HSE12s run on HfNbPtS6 [P3m1] finished: average DOS within approximately ±0.2 eV of the Fermi level = 0.199 states/eV per atom
vdW-DF-C09 run on La3CuN3 [P4/mmm] finished: average DOS within approximately ±0.2 eV of the Fermi level = 0.218 states/eV per atom
r²SCAN run on Sr2Fe2BiAsN [Cm] finished: average DOS within approximately ±0.2 eV of the Fermi level = 0.299 states/eV per atom, largest local magnetic moment (spin contribution) = 2.745 μB
r²SCAN run on Rh3CuAl4 [P4/mmm] finished: average DOS within approximately ±0.2 eV of the Fermi level = 0.214 states/eV per atom, isotropic shear modulus μ (Hill approximation) = 104.8 GPa, Young's modulus (Voigt–Reuss–Hill average) = 265.9 GPa, C11 = 319.8 GPa, C12 = 127.4 GPa, C13 = 137.3 GPa
GGA-PBEsol run on MoCoNi2Si5 [Imm2], (100) biaxial strain, ε = -2% finished: average DOS within approximately ±0.2 eV of the Fermi level = 0.545 states/eV per atom, strain energy = 11.73 meV atom⁻¹, mean in-plane stress σ∥ (positive = tensile) = -7.208 GPa
LDA run on TaIr3Al2 [P4/mmm], at 20 GPa finished: average DOS within approximately ±0.2 eV of the Fermi level = 0.249 states/eV per atom
r2SCAN-L run on ZrWMn4 [F-43m] finished: average DOS within approximately ±0.2 eV of the Fermi level = 1.656 states/eV per atom
r²SCAN run on ordered LaGe0.25Si0.75 [Pmm2] finished: average DOS within approximately ±0.2 eV of the Fermi level = 0.857 states/eV per atom
MVS run on RuPtRhAl [F-43m] (remark: doubtful: the average over energy may be far from the value at the Fermi level itself, and can even change the other way) finished: average DOS within approximately ±0.2 eV of the Fermi level = 1.424 states/eV per atom
WC run on Ba2Au2Zn [C2/m] finished: average DOS within approximately ±0.2 eV of the Fermi level = 0.637 states/eV per atom
TM run on ZrV2NiSi2 [R-3m] finished: average DOS within approximately ±0.2 eV of the Fermi level = 0.981 states/eV per atom
r²SCAN run on Os4Rh5 [I4/mmm] finished: average DOS within approximately ±0.2 eV of the Fermi level = 0.785 states/eV per atom, isotropic shear modulus μ (Hill approximation) = 203.7 GPa, Young's modulus (Voigt–Reuss–Hill average) = 507.7 GPa, C11 = 621.0 GPa, C12 = 148.9 GPa, C13 = 230.4 GPa
HSE06+D3(BJ) run on Zr2GePTe2 [P-4m2], at the lattice parameters of Zr2GeAsTe2 finished: average DOS within approximately ±0.2 eV of the Fermi level = 0.254 states/eV per atom
SCAN run on ZrNi2Cu3 [P6/mmm] (remark: doubtful: the average over energy may be far from the value at the Fermi level itself, and can even change the other way) finished: average DOS within approximately ±0.2 eV of the Fermi level = 0.524 states/eV per atom
r²SCAN run on CaTiIrAl [P4/nmm], (110) biaxial strain, ε = -1.5% (remark: doubtful: the average over energy may be far from the value at the Fermi level itself, and can even change the other way) finished: average DOS within approximately ±0.2 eV of the Fermi level = 0.227 states/eV per atom
GGA-PBEsol run on Lu4SbSe3 [I4/mmm] finished: average DOS within approximately ±0.2 eV of the Fermi level = 0.430 states/eV per atom, isotropic shear modulus μ (Hill approximation) = 37.14 GPa, Young's modulus (Voigt–Reuss–Hill average) = 97.26 GPa, C11 = 212.6 GPa, C12 = 19.95 GPa, C13 = 20.04 GPa
r²SCAN run on CdScRhPt [F-43m] finished: average DOS within approximately ±0.2 eV of the Fermi level = 0.519 states/eV per atom, avg. Fermi velocity vF = 4.057 10⁵ m/s, C11 = 148.5 GPa, C12 = 160.0 GPa, C44 = 78.82 GPa
GGA-PBEsol run on Ti3Pd2PtIn3 [P-62m], +3.6% uniaxial strain along [0001] finished: average DOS within approximately ±0.2 eV of the Fermi level = 0.648 states/eV per atom, spin polarization P close to the Fermi level = 11.32 %, largest local magnetic moment (spin contribution) = 0.302 μB, uniaxial stress σ (positive in tension) = 2.154 GPa
WC run on A15 V3Sn finished: average DOS within approximately ±0.2 eV of the Fermi level = 1.625 states/eV per atom
HSE run on NiCo6In [P4/mmm], at the lattice parameters of NiCo6Al finished: average DOS within approximately ±0.2 eV of the Fermi level = 0.268 states/eV per atom, spin polarization P close to the Fermi level = -31.98 %, largest local magnetic moment (spin contribution) = 2.057 μB
LDA run on BaPbBi2 [Cmcm], at the lattice parameters of BaSnBi2 (remark: doubtful) finished: average DOS within approximately ±0.2 eV of the Fermi level = 0.390 states/eV per atom
AM05 run on YPd [Cmcm], at the lattice parameters of YCu finished: average DOS within approximately ±0.2 eV of the Fermi level = 0.654 states/eV per atom, avg. Fermi velocity vF = 4.860 10⁵ m/s
optB88-vdW run on face-centered cubic iridium, +3% equibiaxial strain in (110), other strain components zero finished: average DOS within approximately ±0.2 eV of the Fermi level = 1.105 states/eV per atom, avg. Fermi velocity vF = 6.833 10⁵ m/s, strain energy = 59.69 meV atom⁻¹, mean in-plane stress σ∥ (positive = tensile) = 20.23 GPa
LAK run on CrRh3 [Pm-3m], +2.4% [111] uniaxial strain finished: average DOS within approximately ±0.2 eV of the Fermi level = 1.004 states/eV per atom, avg. Fermi velocity vF = 4.978 10⁵ m/s, spin polarization P close to the Fermi level = 23.48 %, largest local magnetic moment (spin contribution) = 3.065 μB